According to harmonic transition-state theory on optB88-vdW//rev-vdW-DF2, decomposition of adsorbed Al(CH3)Cl to adsorbed AlCl and adsorbed CH3 on the Mo(321) surface (remark: the same calculation in rev-vdW-DF2 missed its lab check on barriers) has a log10(kf/s⁻¹) at 200 °C of 10.3, a log10(kf/s⁻¹) at 300 °C of 10.7, a log10(kf/s⁻¹) at 400 °C of 11.0 and a log10(k_rev/s⁻¹) at 300 °C, per site at unit coverages of 4.1.

According to harmonic transition-state theory on RPBE//rev-vdW-DF2, the reaction Ru(dmpd)2* + H* → Ru(dmpd)* + Hdmpd* on Ru(10-11) (Hdmpd: 2,4-dimethyl-1,3-pentadiene, dmpd: 2,4-dimethylpentadienyl) (remark: the path may rise further; only an estimate, as no saddle converged) has a log10 of the site-normalized forward rate constant in s⁻¹ at unit coverages, 200 °C of 0.2, a log10 of the site-normalized forward rate constant in s⁻¹ at unit coverages, 300 °C of 2.4, a log10 of the site-normalized forward rate constant in s⁻¹ at unit coverages, 400 °C of 3.9 and a log10(k_rev/s⁻¹) at 300 °C, per site at unit coverages of -22.5.

At the harmonic transition-state theory on r2SCAN+rVV10//rev-vdW-DF2 level, decomposition of adsorbed CCHCHCCHCO to adsorbed CHCCHCHC and adsorbed CO on the Rh(211) surface (remark: the same calculation in rev-vdW-DF2 missed its lab check on barriers; the slab's lower magnetic state isn't used) shows a log10(kf/s⁻¹) at 200 °C of 7.1, a log10(kf/s⁻¹) at 300 °C of 8.3, a log10(kf/s⁻¹) at 400 °C of 9.1 and a log10(k_rev/s⁻¹) at 300 °C, per site at unit coverages of -0.7.

According to harmonic transition-state theory on rev-vdW-DF2, the reaction SiF3N(CH3)2* → SiF2N(CH3)2* + F* on Si-terminated tetragonal MoSi2(112) (remark: this method missed its lab check on barriers) has a log10(kf/s⁻¹) at 200 °C of 6.2, a log10(kf/s⁻¹) at 300 °C of 7.1, a log10(kf/s⁻¹) at 400 °C of 7.7, a log10(k_rev/s⁻¹) at 300 °C, per site at unit coverages of -1.8 and a log10 of the reactive uptake coefficient per gas-surface collision at T = 300 °C of -4.2.

At the harmonic transition-state theory on r2SCAN+rVV10//rev-vdW-DF2 level, the surface reaction CH3CH(CH)CH3* → CH3CH(C)CH3* + H* on the Al-terminated γ-TiAl(110) surface (remark: the same calculation in rev-vdW-DF2 missed its lab check on barriers; the slab's lower magnetic state isn't used) shows a log10(kf/s⁻¹) at 200 °C of 10.1, a log10(kf/s⁻¹) at 300 °C of 10.6, a log10(kf/s⁻¹) at 400 °C of 11.0 and a log10(k_rev/s⁻¹) at 300 °C, per site at unit coverages of 5.6.

According to harmonic transition-state theory on optB88-vdW//rev-vdW-DF2, the dissociation step *cyclo[CH2CH2CHCHCH] → *CpH + *H on the (110) surface of CoSi2 (Co/Si-terminated) (remark: the same calculation in rev-vdW-DF2 missed its lab check on barriers; the barrier may be too low, as DFT didn't follow the whole path) has a log10(kf/s⁻¹) at 200 °C of 4.7, a log10(kf/s⁻¹) at 300 °C of 6.1, a log10(kf/s⁻¹) at 400 °C of 7.0 and a log10(k_rev/s⁻¹) at 300 °C, per site at unit coverages of 5.8.

At the harmonic transition-state theory on rev-vdW-DF2 level, the reaction Ni(iPr-dad)* → Ni* + iPr-dad* on Ni(111) (iPr-dad: 1,4-diisopropyl-1,4-diazabutadiene) (remark: this method missed its lab check on barriers) shows a log10(kf/s⁻¹) at 200 °C of 5.1, a log10(kf/s⁻¹) at 300 °C of 6.4, a log10(kf/s⁻¹) at 400 °C of 7.4 and a log10(k_rev/s⁻¹) at 300 °C, per site at unit coverages of 9.8.

According to harmonic transition-state theory on r2SCAN+rVV10//rev-vdW-DF2, SiClI3* → SiI3* + Cl* on the Si-terminated tetragonal WSi2(112) surface (remark: the same calculation in rev-vdW-DF2 missed its lab check on barriers; an adsorbate has partly split) has a log10(kf/s⁻¹) at 200 °C of 7.2, a log10(kf/s⁻¹) at 300 °C of 8.2 and a log10(kf/s⁻¹) at 400 °C of 8.8.

According to harmonic transition-state theory on optB88-vdW//rev-vdW-DF2, BC_ad → B_ad + Cad on Al3Ta(110) (Al termination) (remark: the same calculation in rev-vdW-DF2 missed its lab check on barriers) has a log10(kf/s⁻¹) at 200 °C of -9.5, a log10(kf/s⁻¹) at 300 °C of -5.6, a log10(kf/s⁻¹) at 400 °C of -2.9 and a log10(k_rev/s⁻¹) at 300 °C, per site at unit coverages of 8.8.

According to harmonic transition-state theory on r2SCAN+rVV10//rev-vdW-DF2, the reaction AlH3(N(CH3)3)* → AlH3* + N(CH3)3* on Al-terminated θ-CuAl2(001) (remark: the same calculation in rev-vdW-DF2 missed its lab check on barriers) has a log10(kf/s⁻¹) at 200 °C of 4.1, a log10(kf/s⁻¹) at 300 °C of 5.8, a log10(kf/s⁻¹) at 400 °C of 7.0, a log10(k_rev/s⁻¹) at 300 °C, per site at unit coverages of 8.1 and a log10 of the reactive uptake coefficient per gas-surface collision at T = 300 °C of 0.0.

At the harmonic transition-state theory on r2SCAN+rVV10//rev-vdW-DF2 level, the surface step NH2* + O* → NH* + OH* on the (0001) face of cobalt (remark: the same calculation in rev-vdW-DF2 missed its lab check on barriers) shows a log10 of the site-normalized forward rate constant in s⁻¹ at unit coverages, 200 °C of 7.0, a log10 of the site-normalized forward rate constant in s⁻¹ at unit coverages, 300 °C of 8.0, a log10 of the site-normalized forward rate constant in s⁻¹ at unit coverages, 400 °C of 8.8 and a log10(k_rev/s⁻¹) at 300 °C, per site at unit coverages of 6.2.

At the harmonic transition-state theory on RPBE//rev-vdW-DF2 level, the dissociation of adsorbed CH3CH(CH3)NC(CH3)NC(CH2)CH3 into adsorbed CH3CH(CH3)NC(CH3)NC(CH)CH3 and H on the Al/Ni-terminated NiAl(110) surface shows a log10(kf/s⁻¹) at 200 °C of 5.9, a log10(kf/s⁻¹) at 300 °C of 7.3, a log10(kf/s⁻¹) at 400 °C of 8.3 and a log10(k_rev/s⁻¹) at 300 °C, per site at unit coverages of 6.2.

According to harmonic transition-state theory on rev-vdW-DF2, the reaction CHCC* → CHC* + C* on Al/Sc-terminated Al3Sc(111) (remark: this method missed its lab check on barriers; a much lower path may exist) has a log10(kf/s⁻¹) at 200 °C of 0.3, a log10(kf/s⁻¹) at 300 °C of 2.5 and a log10(kf/s⁻¹) at 400 °C of 4.1.

At the harmonic transition-state theory on optB88-vdW//rev-vdW-DF2 level, the surface reaction SiH(ads) → H(ads) + Si(ads) on Si-terminated C54-phase TiSi2(111) (remark: the same calculation in rev-vdW-DF2 missed its lab check on barriers) shows a log10(kf/s⁻¹) at 200 °C of 9.8, a log10(kf/s⁻¹) at 300 °C of 10.4 and a log10(kf/s⁻¹) at 400 °C of 10.8.

According to harmonic transition-state theory on optB88-vdW//rev-vdW-DF2, the reaction AlH3(N(CH3)3)* → AlH3* + N(CH3)3* on Ir(111) precovered with 11.6 Al per nm² (1.03 nm² cell) (remark: the same calculation in rev-vdW-DF2 missed its lab check on clean surfaces' barriers; the surface itself rearranges; an adsorbed state may be short-lived; the barrier may be too high, as the path starts above the reactants' lowest state; the saddle has no imaginary mode on a rigid slab; the search may have missed a lower arrangement of the layer; may be too fast, as any rise to the separated fragments isn't counted) has a log10(kf/s⁻¹) at 200 °C of 7.8, a log10(kf/s⁻¹) at 300 °C of 8.6 and a log10(kf/s⁻¹) at 400 °C of 9.2.

At the harmonic transition-state theory on RPBE//rev-vdW-DF2 level, the reaction CH2NH* → CHNH* + H* on Si-terminated Mo5Si3(110) shows a log10(kf/s⁻¹) at 200 °C of 2.1, a log10(kf/s⁻¹) at 300 °C of 4.1, a log10(kf/s⁻¹) at 400 °C of 5.5, a log10(k_rev/s⁻¹) at 300 °C, per site at unit coverages of 4.9 and a log10 of the reactive uptake coefficient per gas-surface collision at T = 300 °C of -2.7.